Computed values

SnHgCu$_2$Te$_4$ [I$\bar{4}$2m], substitutional phosphorus on the mercury site, 1 out of 4 / r2SCAN+D3(BJ)-ATM / substitution energy: 2.2 eV
Ti<sub>2</sub>Rh<sub>2</sub>CoCuAl<sub>2</sub> [P-4m2], point defect Pb<sub>Al</sub>, 1 in 8 / DFT (r2SCAN) / substitution energy: 2.3 eV
Mg<sub>2</sub>GeO<sub>4</sub> [Fd-3m], point defect Pb<sub>Ge</sub>, 1 in 8 / DFT (r2SCAN) / substitution energy: 3.2 eV
TaAs [I4<sub>1</sub>md], point defect Bi<sub>As</sub>, 1 in 18 / r2SCAN+rVV10 / substitution energy: 3.1 eV
Ga2AlN2As [P3m1], Zn substituting for Al (3-fold site), 1 in 6 / hybrid DFT (HSE06) / substitution energy: 0.4 eV
Ti<sub>8</sub>CN<sub>4</sub> [P-4m2], point defect W<sub>Ti</sub> (site 1 of 4), 1 in 16 / DFT-PBEsol / substitution energy: 1.6 eV
ordered ZrSiTe<sub>0.5</sub>Se<sub>0.5</sub> [P4mm], point defect In<sub>Si</sub>, 1 in 8 / r2SCAN+rVV10 / substitution energy: 1.3 eV
Ta4NbV3C8 [Pmm2], Ge substituting for C (site 4 of 6), 1 in 16 / r2SCAN+SOC / substitution energy: 4.2 eV